formula & space group & system & theory & theoretical smallest direct gap [eV] \\
\hline
Cd6Zn2SSe7 & P3m1 & (0001)-plane biaxial strain: +4.5% & LDA & 0.533 \\